DFT results

[PBEsol] Ru [R-3m]: basal-plane ρλ = 4.619 10⁻¹⁶ Ω m², ρλ along the c-axis = 8.935 10⁻¹⁶ Ω m²
[PET-OMat-S (machine-learned potential)] orthorhombic Nb5Cr [Cmmm, No. 65], at 5 GPa: softest optical mode frequency at q = 0 (negative if unstable) = 122.8 cm-1
[HSE06] CsLiSnBr5Cl [P1]: crystallographic density Dx = 3.400 g/cm³, average nearest-neighbor distance = 2.668 angstrom, a-axis length = 6.883 angstrom, length of lattice vector b = 6.917 angstrom, c lattice constant = 8.125 angstrom, mean interatomic distance between chlorine and its 2 nearest neighbouring atoms = 2.504 angstrom
[r2SCAN] KNaSn2Bi2 [P4mm]: DOS within ~0.2 eV of EF = 0.391 states/eV per atom
[PBEsol] RbCsSe [P4/nmm]: volume = 41.2 Å³ per atom
[PBEsol] RaSnF6 [R-3], at 3 GPa: volume = 14.4 Å³ per atom
[LDA] monoclinic Ca2La4CoNi3 [Cm, No. 8] (remark: doubtful: it includes the strain energy of another functional's geometry): formation energy from the elements = -0.17 eV per atom
[TPSS] CsRbHCl [R3m]: conduction-band effective mass = 0.53 m_0